{"compound": "Ni3Fe2Mn(100)", "space_group": "P4/nmm", "system": "3.5 Å thick film", "method": "r²SCAN", "density of states N(E) averaged over approximately EF ± 0.2 eV [states/eV per atom]": 0.585, "maximum local spin moment [μB]": 4.195}
{"compound": "NiIrRa2O6", "space_group": "Fm-3m", "method": "PBE0", "calculated max. energy gap near EF [eV]": 2.160, "calculated energy gap between occupied and unoccupied states [eV]": 2.160, "maximum local spin moment [μB]": 1.769}
{"compound": "Mn2ZrB2(100)", "space_group": "I4/mmm", "system": "11.8 Å thick film", "method": "GGA-PBEsol", "vacuum work function [eV]": 4.42}
{"compound": "La6AlLuO2", "space_group": "Pmma", "method": "r²SCAN", "density of states N(E) averaged over approximately EF ± 0.4 eV [states/eV per atom]": 0.828}
{"compound": "ZnN6", "space_group": "C2", "method": "GGA-PBEsol", "calculated max. energy gap near EF [eV]": 3.496, "calculated energy gap between occupied and unoccupied states [eV]": 3.496}
{"compound": "Zr2Co12GaSi6", "space_group": "P1", "system": "middle pair", "method": "HSE", "remark": "doubtful: it includes the strain energy of another functional's geometry", "pairwise interaction energy ΔE_int (positive = repulsive) [eV]": 0.899}
{"compound": "Ag4TeS5", "space_group": "I4/m", "method": "r²SCAN", "atomic volume [A^3/atom]": 19.4}
{"compound": "TiRu6Al5", "space_group": "C2/m", "system": "In substituting for Al (site 1 of 3), 1 in 15", "method": "r²SCAN", "cell parameter a [Å]": 4.265, "cell length b [Å]": 12.75, "c-axis lattice parameter [Å]": 6.022, "mean distance between the dopant and its 8 nearest neighbours [Å]": 2.666, "relative change in volume per atom [%]": 1.391}